Simulation summary

amorphous phase of In-Ga-Zn-O with 1:1:4 cation stoichiometry, Zn atom (bonded to 4 O; 3.81 Å from the defect) at interstitial H (charge -1; as H on metal; nearest metals Ga at 1.6 Å, In at 2.2 Å, Zn at 2.5 Å, In at 3.4 Å and Ga at 3.5 Å) / HSE06 on r²SCAN geometries (remark: such values missed their lab check; a learned potential made the glass; usually not the lowest form at this charge; includes a lasting rearrangement of the glass) / electric quadrupole interaction constant C_Q(⁶⁷Zn) 14.8 MHz
amorphous InGaZnO4 of low density (4.75 g/cm³), Zn atom (bonded to 4 O; 3.59 Å from the defect) at an O vacancy holding one H (charge -1; as H on metal; the missing O was bonded to 2 In and 1 Zn; nearest metals In at 2.1 Å, In at 2.1 Å, Zn at 2.2 Å, Zn at 2.7 Å and Zn at 3.6 Å) / LAK on r²SCAN geometries (remark: such values missed their lab check; a learned potential made the glass; metals trap two of the electrons, and in HSE06 such forms are almost never as stable as charge +1) / electric quadrupole interaction constant C_Q(⁶⁷Zn) 11.6 MHz
amorphous In-Zn oxide (In:Zn = 1:3), Zn atom (bonded to 4 O; to 5 O without the defect; 2.66 Å from the defect) at an O vacancy holding one H (charge -1; as H on metal; the missing O was bonded to 3 In and 1 Zn; nearest metals In at 1.7 Å, Zn at 2.0 Å, Zn at 2.2 Å, Zn at 2.7 Å and Zn at 3.0 Å) / LAK on r²SCAN geometries (remark: such values missed their lab check; a learned potential made the glass; it may ionize in a larger cell; metals trap two of the electrons, and in HSE06 such forms are almost never as stable as charge +1) / electric quadrupole interaction constant C_Q(⁶⁷Zn) 14.9 MHz
amorphous phase of In-Ga-Zn-O with 1:1:2 cation stoichiometry, Zn atom (bonded to 5 O; 3.87 Å from the defect) at interstitial H (charge -1; as a hydroxyl; nearest metals Zn at 2.3 Å, Zn at 2.3 Å, Ga at 2.5 Å, Ga at 2.8 Å and In at 3.0 Å) / HSE06 on r²SCAN geometries (remark: such values missed their lab check; a learned potential made the glass; metals trap two of the electrons, and in HSE06 such forms are almost never as stable as charge +1; the sign means little, as η is near 1) / electric quadrupole interaction constant C_Q(⁶⁷Zn) 17.3 MHz
amorphous Ga-Zn-O with Ga:Zn = 1:5, Zn atom (bonded to 4 O; 2.12 Å from the defect) at an O vacancy (charge +2; the missing O was bonded to 1 Ga and 3 Zn; nearest metals Zn at 2.1 Å, Zn at 2.2 Å, Zn at 2.3 Å, Ga at 2.4 Å and Zn at 3.5 Å) / HSE06 on r²SCAN geometries (remark: such values missed their lab check; a learned potential made the glass; includes a lasting rearrangement of the glass) / electric quadrupole interaction constant C_Q(⁶⁷Zn) 36.0 MHz
amorphous phase of In-Ga-Zn-O with 4:2:3 cation stoichiometry, Zn atom (bonded to 4 O; 2.00 Å from the defect) at an O vacancy (charge +2; the missing O was bonded to 2 In, 1 Ga and 1 Zn; nearest metals Zn at 2.0 Å, In at 2.2 Å, Ga at 2.3 Å, In at 2.6 Å and Zn at 3.1 Å) / LAK on r²SCAN geometries (remark: such values missed their lab check; a learned potential made the glass) / electric quadrupole interaction constant C_Q(⁶⁷Zn) 18.8 MHz
amorphous In-Zn-O with In:Zn = 1:5, Zn atom (bonded to 4 O; 3.51 Å from the defect) at an O vacancy holding one H (charge -1; as H on metal; the missing O was bonded to 4 Zn; nearest metals Zn at 1.8 Å, Zn at 1.9 Å, Zn at 2.2 Å, Zn at 2.8 Å and Zn at 3.4 Å) / r2SCAN (remark: such values missed their lab check; a learned potential made the glass; it may ionize in a larger cell; metals trap two of the electrons, and in HSE06 such forms are almost never as stable as charge +1) / electric quadrupole interaction constant C_Q(⁶⁷Zn) 15.3 MHz / quadrupole asymmetry parameter η 0.39
amorphous phase of In-Ga-Zn-O with 3:1:2 cation stoichiometry, Zn atom (bonded to 4 O; 2.92 Å from the defect) at interstitial H (charge -1; as a hydroxyl; nearest metals Zn at 2.5 Å, Ga at 2.6 Å, Zn at 2.6 Å, Zn at 2.6 Å and In at 2.7 Å) / HSE06 on r²SCAN geometries (remark: such values missed their lab check; a learned potential made the glass; it may ionize in a larger cell; metals trap two of the electrons, and in HSE06 such forms are almost never as stable as charge +1; includes a lasting rearrangement of the glass) / electric quadrupole interaction constant C_Q(⁶⁷Zn) 27.9 MHz